Computed values

Within r²SCAN+rVV10, tetragonal P42/nmc ZrO2 (clamped to the polar phase's (111) plane at +3% biaxial strain, in its own lowest orientation) (remark: the tetragonal cell is distorted, and is tetragonal only on average; the atoms moved further after the cell was relaxed, which leaves some stress) is found to have a ρ of 5.907 g/cm³ and an effective polar vibrational mode frequency of 249 cm-1.